amorphous form of InGaZnO4, Zn atom (bonded to 4 O; 2.35 Å from the defect) at interstitial H (charge -1; as a hydroxyl; nearest metals Zn at 2.3 Å, Zn at 2.5 Å, Zn at 2.6 Å, In at 2.7 Å and Ga at 3.3 Å)
functional: LAK on r2SCAN geometries
remark: such values missed their lab check; a learned potential made the glass; it may ionize in a larger cell; metals trap two of the electrons, and in HSE06 such forms are almost never as stable as charge +1
⁶⁷Zn quadrupole coupling C_Q (eQV_zz/h): -15.5 MHz